Computed values

| formula | symmetry | case | functional | result |
|---|---|---|---|---|
| hexagonal NaCuHg | No. 187 | - | SevenNet-0 (machine-learned potential) | lowest ω_opt(Γ) (< 0 if imaginary) 43.36 cm⁻¹ |
| orthorhombic ZrWSi4 | No. 22 | - | MACE-MPA-0 (machine-learned potential) | lowest ω_opt(Γ) (< 0 if imaginary) 117.2 cm⁻¹ |
| orthorhombic ordered Ge0.125Si0.875 | No. 38 | pressure: 3 GPa | PET-OMAD-S (machine-learned potential) | lowest ω_opt(Γ) (< 0 if imaginary) 73.87 cm⁻¹ |
| fluorite-type NiSi2 | - | -1.5% uniaxial deformation along [001] | GFN1-xTB (tight binding) | lowest ω_opt(Γ) (< 0 if imaginary) 171.0 cm⁻¹ |
| MgZnO2 | Cmmm | -0.8% biaxial strain in the (001) plane | PBE+D3 | lowest ω_opt(Γ) (< 0 if imaginary) 71.58 cm⁻¹ |
| anatase TiO2 | - | under biaxial strain of -2% in the (100) plane | GFN1-xTB (tight binding) | lowest ω_opt(Γ) (< 0 if imaginary) -42.56 cm⁻¹ |
| trigonal Zn3SSe2 | No. 156 | +1% uniaxial deformation along [1-100] | GGA-PBEsol | lowest ω_opt(Γ) (< 0 if imaginary) 47.29 cm⁻¹ |
| trigonal ordered Hg0.5Zn0.5S | No. 156 | under biaxial strain of -2.4% in the (0001) plane | GGA-PBEsol | lowest ω_opt(Γ) (< 0 if imaginary) 33.11 cm⁻¹ |
| monoclinic FeMoPBi | No. 6 | - | PET-OMat-S (machine-learned potential) | lowest ω_opt(Γ) (< 0 if imaginary) 68.22 cm⁻¹ |
| cubic HfSc3N4 | No. 221 | +3% uniaxial deformation along [001] | MACE-MPA-0 (machine-learned potential) | lowest ω_opt(Γ) (< 0 if imaginary) 123.5 cm⁻¹ |
| trigonal Cd3SeTe2 | No. 156 | - | bond-order (force field) | lowest ω_opt(Γ) (< 0 if imaginary) 41.09 cm⁻¹ |
| ordered Bi2Se1.5Te1.5 | - | atomically thin sheet | GGA-PBE | lowest ω_opt(Γ) (< 0 if imaginary) 31.86 cm⁻¹ |
| trigonal Pb3S2Se | No. 164 | - | PET-OMAD-S (machine-learned potential) | lowest ω_opt(Γ) (< 0 if imaginary) 42.49 cm⁻¹ |
| rhombohedral Mg2HfGeO6 | No. 146 | - | SevenNet-0 (machine-learned potential) | lowest ω_opt(Γ) (< 0 if imaginary) 139.0 cm⁻¹ |
| L10 TiGa | P4/mmm | +2.4% biaxial strain in the (001) plane | PET-MAD-S 1.6 (machine-learned potential) | lowest ω_opt(Γ) (< 0 if imaginary) 196.6 cm⁻¹ |
| hexagonal ordered W0.5Mo0.5SSe | No. 187 | - | optB88-vdW | lowest ω_opt(Γ) (< 0 if imaginary) 26.28 cm⁻¹ |
| Hg4Se3Te | P3m1 | - | SevenNet-0 (machine-learned potential) | lowest ω_opt(Γ) (< 0 if imaginary) 15.26 cm⁻¹ |
| GaAlP2 | P3m1 | - | PET-MAD-S 1.6 (machine-learned potential) | lowest ω_opt(Γ) (< 0 if imaginary) 97.24 cm⁻¹ |
| orthorhombic CoNi3Si8 | No. 47 | - | GGA-PBE | lowest ω_opt(Γ) (< 0 if imaginary) 116.4 cm⁻¹ |
| hexagonal ordered Ta0.2Nb0.8P | No. 187 | - | PET-OMAD-S (machine-learned potential) | lowest ω_opt(Γ) (< 0 if imaginary) 87.73 cm⁻¹ |
| monoclinic Au2BiS3 | No. 14 | - | PET-OMat-S (machine-learned potential) | lowest ω_opt(Γ) (< 0 if imaginary) 20.62 cm⁻¹ |
| orthorhombic LiPbAlP2 | No. 47 | - | GGA-PBEsol | lowest ω_opt(Γ) (< 0 if imaginary) -25.43 cm⁻¹ |
| cubic ordered Al0.75Ga0.25N | No. 221 | under biaxial strain of +0.75% in the (001) plane | GGA-PBEsol | lowest ω_opt(Γ) (< 0 if imaginary) 218.2 cm⁻¹; one-third of the trace of the high-frequency dielectric tensor 5.836; isotropically averaged refractive index n(λ → ∞) 2.416 |
| trigonal ordered Si0.5Ge0.5 | No. 156 | under biaxial strain of -0.8% in the (0001) plane | GGA-PBE | lowest ω_opt(Γ) (< 0 if imaginary) 55.52 cm⁻¹ |
| hexagonal ordered Ta0.5Nb0.5C | No. 187 | - | GGA-PBEsol | lowest ω_opt(Γ) (< 0 if imaginary) 121.4 cm⁻¹ |
| rock salt ScS | - | (111) in-plane biaxial strain of +4.5%, no out-of-plane cell relaxation | PET-OMat-S (machine-learned potential) | lowest ω_opt(Γ) (< 0 if imaginary) 250.6 cm⁻¹ |
| ScIn3N4 | Pm-3m | +1.2% uniaxial strain along [111] | GGA-PBE | lowest ω_opt(Γ) (< 0 if imaginary) 113.8 cm⁻¹ |
| PbGeC2 | P-4m2 | +2% uniaxial strain along [110] | PBE+D3 | lowest ω_opt(Γ) (< 0 if imaginary) 139.8 cm⁻¹ |
| ε-FeSi | No. 198 | +1.6% uniaxial deformation along [111] | GGA-PBE | lowest ω_opt(Γ) (< 0 if imaginary) 203.0 cm⁻¹ |
| cubic Ir3In | No. 221 | - | GGA-PBEsol | lowest ω_opt(Γ) (< 0 if imaginary) 100.3 cm⁻¹ |
| trigonal ordered In0.5Ga0.5Se0.5Te0.5 | No. 164 | under biaxial strain of +2% in the (0001) plane | MACE-MPA-0+D3(BJ) (machine-learned potential) | lowest ω_opt(Γ) (< 0 if imaginary) 16.18 cm⁻¹ |
| MgH4ZnO4 | P2/m | - | MACE-MPA-0+D3(BJ) (machine-learned potential) | lowest ω_opt(Γ) (< 0 if imaginary) 83.34 cm⁻¹ |